At the r2SCAN level, interstitial C at the Lomer edge dislocation in Si (space group Fd-3m) (Burgers vector 1/2⟨110⟩, line along ⟨110⟩, glide plane (001), core structure: 5/7 ring, one defect per 15.4 Å of line) (remark: the crystal between the cell's cores is strongly sheared) shows a d_min(C–X) in bulk, X = any neighboring atom, charge state 0 of 1.73 Å, a Löwdin charge of C in the bulk, charge state 0 of -1.02 e and a relaxation volume in the bulk, charge state 0 of 7.9 Å^3. At the RPBE level, interstitial C at the 1/2⟨111⟩ edge dislocation in Fe (space group Im-3m) (Burgers vector 1/2⟨111⟩, line along ⟨112⟩, glide plane (110), one defect per 7.0 Å of line) shows a nearest-neighbor distance of C in the bulk of 1.78 Å and a Löwdin partial charge of C in bulk material of -0.96 e. According to PBEsol, interstitial C at the basal ⟨a⟩ edge dislocation in Ru (space group P63/mmc) (Burgers vector 1/3⟨11-20⟩, line along ⟨1-100⟩, glide plane (0001), one defect per 9.3 Å of line) has a nearest-neighbor distance of C at the dislocation core of 2 Å, a q_Löwdin(C) at the dislocation core of -0.66 e, a distance of the lowest-energy site from the dislocation core centre of 1.0 Å and a percentage excess in Voronoi volume at its preferred site in the pristine core of 4.2 %. At the PBEsol level, C interstitial at the 1/2⟨111⟩ edge dislocation in Ta (space group #229) (b = 1/2⟨111⟩, line direction ⟨112⟩, slip plane (110), defect spacing of 8.0 Å along the line) shows a nearest-neighbor distance of C at the dislocation core of 2.13 Å, a q_Löwdin(C) at the dislocation core of -0.66 e, a distance of the lowest-energy site from the dislocation core centre of 2.3 Å and a percentage excess in Voronoi volume at its preferred site in the pristine core of 3.1 %. According to PBEsol, C interstitial at the 1/2⟨111⟩ edge dislocation in Mo (space group #229) (b = 1/2⟨111⟩, line direction ⟨112⟩, slip plane (110), defect spacing of 7.7 Å along the line) has a nearest-neighbor distance of C at the dislocation core of 2.05 Å, a q_Löwdin(C) at the dislocation core of -0.72 e, a distance of the lowest-energy site from the dislocation core centre of 1.5 Å and a percentage excess in Voronoi volume at its preferred site in the pristine core of 5.1 %. According to PBEsol, carbon interstitial at a screw dislocation with Burgers vector b = 1/2⟨111⟩ in W (space group #229) (slip vector 1/2⟨111⟩, line sense along ⟨111⟩, one defect per 8.2 Å of dislocation length) has a nearest-neighbor distance of C at the dislocation core of 2.11 Å, a q_Löwdin(C) at the dislocation core of -0.72 e, a distance of the lowest-energy site from the dislocation core centre of 1.4 Å and a percentage excess in Voronoi volume at its preferred site in the pristine core of 2.8 %. At the RPBE level, C interstitial at the 1/2⟨110⟩ edge dislocation in Ni (space group #225) (b = 1/2⟨110⟩, line direction ⟨112⟩, slip plane (111), defect spacing of 8.7 Å along the line) shows a nearest-neighbor distance of C in the bulk of 1.86 Å, a Löwdin partial charge of C in bulk material of -0.98 e and a Hirshfeld magnetic moment of C in the bulk of 0.02 μB. According to r2SCAN, C on Ge's site at the 90° Shockley partial in Ge (space group Fd-3m) (Burgers vector 1/6⟨112⟩, line along ⟨110⟩, glide plane (111), core structure: glide set, with the double-period reconstruction, one defect per 16.1 Å of line) has a d_min(C–X) in bulk, X = any neighboring atom, charge state 0 of 2.1 Å, a Löwdin charge of C in the bulk, charge state 0 of -0.61 e and a relaxation volume in the bulk, charge state 0 of -27.0 Å^3. At the RPBE level, interstitial C at the basal ⟨a⟩ edge dislocation in Co (space group P63/mmc) (Burgers vector 1/3⟨11-20⟩, line along ⟨1-100⟩, glide plane (0001), one defect per 8.7 Å of line) shows a nearest-neighbor distance of C at the dislocation core of 1.86 Å, a q_Löwdin(C) at the dislocation core of -0.99 e, a Hirshfeld μ(C), core site of 0.08 μB, a distance of the lowest-energy site from the dislocation core centre of 3.7 Å and a percentage excess in Voronoi volume at its preferred site in the pristine core of 5.1 %.